We ran r²SCAN+rVV10 on monoclinic CsNb16Si4Te16 (C2/m) and found that its elongation of the equilibrium shape is 6.54, its flatness of the equilibrium shape is 1.25, its share of the equilibrium shape on its main form of face is 41 %, its mean surface energy of the equilibrium shape is 0.23 J/m², its formation energy of a 5 nm particle is -0.681 eV per atom and its sphericity of the equilibrium shape is 0.63.
When rhombohedral Ti6GaC (R-3) is calculated with r2SCAN, the elongation of the equilibrium shape is 1, the flatness of the equilibrium shape is 1.01, the share of the equilibrium shape on its main form of face is 30 %, the mean surface energy of the equilibrium shape is 2.00 J/m², the formation energy of a 5 nm particle is -0.138 eV per atom and the sphericity of the equilibrium shape is 0.96.
We ran r²SCAN+rVV10 on 1T-ZrS2 (P-3m1) and found that its elongation of the equilibrium shape is 1, its flatness of the equilibrium shape is 4.63, its share of the equilibrium shape on its main form of face is 66 %, its mean surface energy of the equilibrium shape is 0.35 J/m², its formation energy of a 5 nm particle is -1.704 eV per atom and its sphericity of the equilibrium shape is 0.65.
When tetragonal TiAl2Ge (I4/mmm) is calculated with r2SCAN, the elongation of the equilibrium shape is 1.06, the flatness of the equilibrium shape is 1, the mean surface energy of the equilibrium shape is 0.87 J/m², the formation energy of a 5 nm particle is -0.206 eV per atom and the sphericity of the equilibrium shape is 0.88.
In experiments on ZrO2 (monoclinic, P21/c), the mean surface energy is 2.9 J/m² (surface enthalpy, hydrated surface, averaged over facets, calorimetry on nanoparticles). We ran r2SCAN on orthorhombic-I ZrO2 (Pbca) and found that its elongation of the equilibrium shape is 1.02, its flatness of the equilibrium shape is 1, its share of the equilibrium shape on its main form of face is 89 %, its mean surface energy of the equilibrium shape is 1.29 J/m², its formation energy of a 5 nm particle is -3.603 eV per atom and its sphericity of the equilibrium shape is 0.88.
When monoclinic CaMg3In2 (C2/m) is calculated with r²SCAN+rVV10, the elongation of the equilibrium shape is 1.03, the flatness of the equilibrium shape is 1.13, the mean surface energy of the equilibrium shape is 0.84 J/m², the formation energy of a 5 nm particle is -0.102 eV per atom and the sphericity of the equilibrium shape is 0.97.
We ran r2SCAN on Y2Ti(AsF6)4F6 (C2/m) and found that its elongation of the equilibrium shape is 2.04 and its share of the equilibrium shape on its main form of face is 76 %.
We ran r²SCAN+rVV10 on monoclinic Sc6AsSe5 (C2/m) and found that its elongation of the equilibrium shape is 1, its flatness of the equilibrium shape is 1, its share of the equilibrium shape on its main form of face is 67 %, its mean surface energy of the equilibrium shape is 0.72 J/m² and its formation energy of a 5 nm particle is -1.693 eV per atom.
We ran r2SCAN on tetragonal SrCaY2Co2Ru2Si4 (P4mm) and found that its elongation of the equilibrium shape is 1, its share of the equilibrium shape on its main form of face is 65 % and its mean surface energy of the equilibrium shape is 0.80 J/m².
When orthorhombic CsCuTiSeS2 (Cmcm) is calculated with r²SCAN+rVV10, the elongation of the equilibrium shape is 1.12 and the sphericity of the equilibrium shape is 0.92.
When orthorhombic LiTa2N3 (Pmmn) is calculated with r2SCAN, the elongation of the equilibrium shape is 1.07, the flatness of the equilibrium shape is 1.08, the share of the equilibrium shape on its main form of face is 34 %, the mean surface energy of the equilibrium shape is 1.95 J/m², the formation energy of a 5 nm particle is -1.189 eV per atom and the sphericity of the equilibrium shape is 0.93.
When Ca3C18F2 (Cm) is calculated with r²SCAN+rVV10 (remark: with most of the surface rearranged), the elongation of the equilibrium shape is 1.11, the flatness of the equilibrium shape is 5.03, the share of the equilibrium shape on its main form of face is 46 %, the mean surface energy of the equilibrium shape is 0.74 J/m², the formation energy of a 5 nm particle is -0.456 eV per atom and the sphericity of the equilibrium shape is 0.58.
When tetragonal La4Cu2O (I4/mmm) is calculated with r²SCAN+rVV10, the elongation of the equilibrium shape is 1.04, the flatness of the equilibrium shape is 1, the share of the equilibrium shape on its main form of face is 28 %, the mean surface energy of the equilibrium shape is 1.04 J/m², the formation energy of a 5 nm particle is -0.730 eV per atom and the sphericity of the equilibrium shape is 0.97.
When Ni4GeO6 (P-3m1) is calculated with r²SCAN+U, the elongation of the equilibrium shape is 1, the flatness of the equilibrium shape is 1.01, the mean surface energy of the equilibrium shape is 1.32 J/m² and the formation energy of a 5 nm particle is -1.337 eV per atom.
We ran r²SCAN+rVV10 on Chevrel-phase Mo3Se4 and found that its elongation of the equilibrium shape is 1, its flatness of the equilibrium shape is 1.03, its mean surface energy of the equilibrium shape is 0.52 J/m², its formation energy of a 5 nm particle is -0.497 eV per atom and its sphericity of the equilibrium shape is 0.88.
When rhombohedral Zr8Pb3C7 (R-3m) is calculated with r2SCAN, the elongation of the equilibrium shape is 1, the flatness of the equilibrium shape is 5.24, the share of the equilibrium shape on its main form of face is 73 %, the mean surface energy of the equilibrium shape is 0.64 J/m², the formation energy of a 5 nm particle is -0.697 eV per atom and the sphericity of the equilibrium shape is 0.58.